[MACE-MPA-0 (machine-learned potential)] ordered Mg0.8Zn0.2Se (I4/m, no. 87): wavenumber of the lowest-lying optical phonon at the Brillouin zone centre (negative if imaginary) = -28.11 1/cm
[PBE] Hf1 O8 Sn3 (Cmmm, no. 65), -0.5% biaxial strain in the (001) plane: wavenumber of the lowest-lying optical phonon at the Brillouin zone centre (negative if imaginary) = 97.15 1/cm, relative permittivity εr (electronic contribution, averaged over directions) = 4.583, directionally averaged long-wavelength refractive index = 2.141
[r2SCAN] 4H-Ge (P63/mmc, no. 194): wavenumber of the lowest-lying optical phonon at the Brillouin zone centre (negative if imaginary) = 51.52 1/cm
[MACE-MPA-0 (machine-learned potential)] CsKI2 (P-3m1): wavenumber of the lowest-lying optical phonon at the Brillouin zone centre (negative if imaginary) = 42.76 1/cm
[MACE-MPA-0 (machine-learned potential)] Co1 Fe7 (P-6m2, no. 187): wavenumber of the lowest-lying optical phonon at the Brillouin zone centre (negative if imaginary) = 34.67 1/cm
[LDA] As2 Ga2 In1 P1 (I-4m2, no. 119): wavenumber of the lowest-lying optical phonon at the Brillouin zone centre (negative if imaginary) = 56.98 1/cm
[PET-OMat-S (machine-learned potential)] B2 Co1 Fe2 Mn1 (Cm, no. 8): wavenumber of the lowest-lying optical phonon at the Brillouin zone centre (negative if imaginary) = 137.7 1/cm
[PBEsol] CuAu-type LiBi, +2.4% uniaxial strain along [100] (remark: doubtful: the k-mesh, or the interpolation on it, may be too coarse): wavenumber of the lowest-lying optical phonon at the Brillouin zone centre (negative if imaginary) = 184.4 1/cm
[MACE-MPA-0+D3(BJ) (machine-learned potential)] Sc2LuAlO6 (P-6m2): wavenumber of the lowest-lying optical phonon at the Brillouin zone centre (negative if imaginary) = -120.6 1/cm
[PET-MAD-S 1.6 (machine-learned potential)] As1 Cu2 F1 (P-4m2, no. 115): wavenumber of the lowest-lying optical phonon at the Brillouin zone centre (negative if imaginary) = -59.12 1/cm
[optB86b-vdW] gamma-CuBr (F-43m), +2% uniaxial strain along [111], other dimensions held: wavenumber of the lowest-lying optical phonon at the Brillouin zone centre (negative if imaginary) = 122.2 1/cm
[PBE+D3(BJ)] Hf1 Se1 Te1 (P2/m, no. 10), -1.2% uniaxial strain along [100]: wavenumber of the lowest-lying optical phonon at the Brillouin zone centre (negative if imaginary) = 33.93 1/cm